DFT results

When LaMoO3 in Pnma, orthorhombic (temperature: 300, grain: 50) is calculated with Boltzmann equation in r2SCAN+U, the mean width of the phonons, as a share of their frequency, at 300 K by the Boltzmann equation in r2SCAN+U is 2.19 % and the share of the lattice thermal conductivity that is tunnelling between modes at 300 K by the Boltzmann equation in r2SCAN+U is 7.13 %.